| compound | symmetry | system | method | remark | result |
|---|---|---|---|---|---|
| Mg2SnS3O | Cm, #8 | - | HSE06 hybrid DFT | - | shortest center-to-vertex distance in the Sn coordination polyhedron 2.183 angstrom; first-shell Sn bond distance (max.) 2.183 angstrom |
| HfSnSe2Te2 | C2/m, #12 | - | rVV10 | - | shortest center-to-vertex distance in the Sn coordination polyhedron 2.921 angstrom; first-shell Sn bond distance (max.) 3.019 angstrom |
| Sn2OFBr | Cmme | - | r2SCAN meta-GGA | doubtful: the cell's symmetry or starting geometry may have kept it from a lower structure | shortest center-to-vertex distance in the Sn coordination polyhedron 2.255 angstrom; first-shell Sn bond distance (max.) 2.487 angstrom |
| MgSn5 | P-62m, #189 | +2.25% uniaxial strain along [0001], other dimensions held | DFT (PBEsol) | doubtful: the k-mesh, or the interpolation on it, may be too coarse | shortest center-to-vertex distance in the Sn coordination polyhedron 3.229 angstrom |
| Sr2CaSnTe2Se2 | P2/m | - | r2SCAN meta-GGA | - | shortest center-to-vertex distance in the Sn coordination polyhedron 3.144 angstrom; first-shell Sn bond distance (max.) 3.160 angstrom |
| Ca2SnF8 | C2/m, #12 | - | r2SCAN meta-GGA | - | shortest center-to-vertex distance in the Sn coordination polyhedron 1.936 angstrom; first-shell Sn bond distance (max.) 1.989 angstrom |
| Cu2CdSnSe3Te | Cm | - | r2SCAN meta-GGA | - | shortest center-to-vertex distance in the Sn coordination polyhedron 2.593 angstrom; first-shell Sn bond distance (max.) 2.767 angstrom |
| PbSi3C3Sn | Pm, #6 | - | r2SCAN meta-GGA | - | shortest center-to-vertex distance in the Sn coordination polyhedron 2.242 angstrom; first-shell Sn bond distance (max.) 2.468 angstrom |
| Cd2Sn2AsSb3 | C2, #5 | - | r2SCAN meta-GGA | - | shortest center-to-vertex distance in the Sn coordination polyhedron 2.655 angstrom; first-shell Sn bond distance (max.) 2.840 angstrom |
| Sn2PtS3Se3 | Cm | - | r2SCAN+rVV10 | - | shortest center-to-vertex distance in the Sn coordination polyhedron 2.565 angstrom; first-shell Sn bond distance (max.) 2.693 angstrom |
| Sc6Sn2SiTe3 | C2/m, #12 | - | r2SCAN meta-GGA | - | shortest center-to-vertex distance in the Sn coordination polyhedron 2.881 angstrom; first-shell Sn bond distance (max.) 2.887 angstrom |